{"formula": "bromargyrite (silver monobromide)", "experiment": "formation enthalpy = -100 kJ/mol, or -0.518 eV/atom (298 K)", "xc": "B3LYP", "E_form [eV atom⁻¹]": -0.52}
{"formula": "KSi2P3", "sg": "C2/c", "xc": "vdW-DF3-opt2", "E_form [eV atom⁻¹]": -0.38}
{"formula": "6H-B phase of Ba3NiSb2O9", "xc": "DFT-PBEsol", "E_form [eV atom⁻¹]": -2.05}
{"formula": "YAB (yttrium aluminium borate)", "xc": "DFT-PBE", "E_form [eV atom⁻¹]": -2.81}